Calculated properties

When one H2O molecule in a-SiC:H with 42 at.% H (modeled as Si40C44H60) (at one cell's lowest site, centred 2.12 Å from the nearest atom of the undisturbed glass, closest contact H to H 1.82 Å) is calculated with r²SCAN+rVV10 (remark: not checked against measurements; the glass is a bond-switching model), the solution energy E_sol (gas-phase reference, negative = bound) is -0.29 eV and the zero-point energy (ZPE) contribution to the energy of solution is 0.08 eV.

When Rh_i in a-SiN:H ([H] = 20 at.%) (charge +2, Fermi level at mid-gap, mean over cells' lowest sites) is calculated with DD-PBE0 on r²SCAN geometries (remark: not checked against measurements; the glass is a bond-switching model; the glass settled further in some cells; the guest binds to a flaw of the glass in some cells), the solution energy relative to an isolated Rh atom is -1.26 eV.

When C at a vacancy trap site in Mo (Im-3m) (C next to 5 Mo, including the vacancy's formation, C taken from CH4 with release of H2) is calculated with r2SCAN (remark: not checked against measurements), the dissolution energy neglecting zero-point vibrations is 4.20 eV and the ZPE-corrected solution energy is 3.64 eV.

We ran optB86b-vdW on r²SCAN geometries on a Ru_Zr center in ZrB2 (P6/mmm) (remark: not checked against measurements; may not be converged with the cell's size) and found that its Ru impurity formation energy, referenced to bulk Ru and bulk Zr is 4.47 eV.

When one He atom in Zr2Al2O7 glass (at one cell's lowest site, centred 2.54 Å from the nearest atom of the undisturbed glass, closest contact He to O 2.57 Å) is calculated with rev-vdW-DF2 on r²SCAN+rVV10 geometries (remark: not checked against measurements; a learned potential made the glass), the solution energy E_sol (gas-phase reference, negative = bound) is 0.20 eV.

When a Cu_i center in Hf (P63/mmc) is calculated with r2SCAN (remark: not checked against measurements), the impurity formation energy of Cu with μ_Cu = E_bulk(Cu) is 2.16 eV.

We ran r2SCAN on a single Sb atom inserted into an organosilicate glass network (SiCOH) with a 2:3 ratio of methyl groups to Si atoms (charge +1, Fermi level at mid-gap, mean over cells' lowest sites) (remark: not checked against measurements; the glass is a bond-switching model) and found that its E_sol vs. bulk Sb is 2.79 eV and its solution energy relative to an isolated Sb atom is 0.25 eV.

When Al_i in a-SiN:H ([H] = 20 at.%) (charge +2, Fermi level at mid-gap, mean over cells' lowest sites) is calculated with DD-PBE0 on r²SCAN geometries (remark: not checked against measurements; the glass is a bond-switching model; charge or spin leaves the guest in some cells; the guest binds to a flaw of the glass in some cells), the solution energy relative to an isolated Al atom is -2.02 eV.